Calculated properties

1. Ge1 Si5 in Imm2: GGA-PBEsol (remark: doubtful) direction-averaged optical dielectric constant 13.88, lattice thermal conductivity at 300 K, averaged over x, y and z 52.92 W/m-K, isotopically pure lattice thermal conductivity κ_pure at 300 K, averaged over x, y and z 57.61 W/m-K, isotropically averaged refractive index n(λ → ∞) 3.726
2. Cl1 Cs1 F6 in R-3, (0001) biaxial strain, ε = -0.8%: r2SCAN meta-GGA direction-averaged optical dielectric constant 2.445, isotropically averaged refractive index n(λ → ∞) 1.564, optical anisotropy Δn (n_e − n_o) 0.013
3. Al1 Ga1 S1 Se1 Te1 in P1: r2SCAN meta-GGA direction-averaged optical dielectric constant 6.232, isotropically averaged refractive index n(λ → ∞) 2.496
4. Br1 Cs1 H1 I1 in Pm: DFT-LDA direction-averaged optical dielectric constant 2.813, isotropically averaged refractive index n(λ → ∞) 1.677
5. Be1 Cd1 Ge1 O1 S3 in P1: r2SCAN meta-GGA direction-averaged optical dielectric constant 5.184, isotropically averaged refractive index n(λ → ∞) 2.277
6. Ba2 Bi1 K2 Sb1 in P-4m2, 2/2 SL: GGA-PBEsol (remark: doubtful) direction-averaged optical dielectric constant 6.549, isotropically averaged refractive index n(λ → ∞) 2.559
7. Cu2MgSnS4 (copper magnesium tin sulfide) in I-42m: r2SCAN meta-GGA (remark: doubtful) direction-averaged optical dielectric constant 7.729, lattice thermal conductivity at 300 K, averaged over x, y and z 6.099 W/m-K, lattice thermal conductivity perpendicular to the c axis at 300 K 6.040 W/m-K, κ_L along the c axis at 300 K 6.217 W/m-K, isotopically pure lattice thermal conductivity κ_pure at 300 K, averaged over x, y and z 6.151 W/m-K, isotropically averaged refractive index n(λ → ∞) 2.780
8. ordered Lu2Si0.5Ge1.5O7 in R-3m: r2SCAN+D3(BJ) direction-averaged optical dielectric constant 4.022, isotropically averaged refractive index n(λ → ∞) 2.006, optical anisotropy Δn (n_e − n_o) 0.016
9. In1 O3 Sc1 in Pmn21: r2SCAN+D3(BJ)-ATM direction-averaged optical dielectric constant 5.023, isotropically averaged refractive index n(λ → ∞) 2.241
10. ordered FrKBr1.5Cl0.5 in Pm: GGA-PBEsol direction-averaged optical dielectric constant 2.692, isotropically averaged refractive index n(λ → ∞) 1.641
11. Hf2SiGeO8 in I-4m2: GGA-PBEsol direction-averaged optical dielectric constant 4.161, isotropically averaged refractive index n(λ → ∞) 2.040, optical anisotropy Δn (n_e − n_o) 0.087
12. NaLi2BiBr6 in R-3: AM05 direction-averaged optical dielectric constant 3.734, isotropically averaged refractive index n(λ → ∞) 1.933, optical anisotropy Δn (n_e − n_o) -0.200
13. Br2 Cl4 Rb2 Zr1 in I4/mmm, same cell size and shape as Rb2TiCl4Br2: r2SCAN meta-GGA direction-averaged optical dielectric constant 3.121, isotropically averaged refractive index n(λ → ∞) 1.767, optical anisotropy Δn (n_e − n_o) 0.053
14. Au2 O6 Sc1 Y1 in P2/m: GGA-PBEsol (remark: doubtful) direction-averaged optical dielectric constant 7.935, isotropically averaged refractive index n(λ → ∞) 2.817
15. Ag2 Cu1 P1 S4 in I-4: GGA-PBEsol (remark: doubtful) direction-averaged optical dielectric constant 9.053, lattice thermal conductivity at 300 K, averaged over x, y and z 0.523 W/m-K, lattice thermal conductivity perpendicular to the c axis at 300 K 0.575 W/m-K, κ_L along the c axis at 300 K 0.419 W/m-K, isotopically pure lattice thermal conductivity κ_pure at 300 K, averaged over x, y and z 0.523 W/m-K, isotropically averaged refractive index n(λ → ∞) 3.009
16. Y2C3N6 in C2/m, +2.4% biaxial strain in the (001) plane: N12 direction-averaged optical dielectric constant 4.295, isotropically averaged refractive index n(λ → ∞) 2.072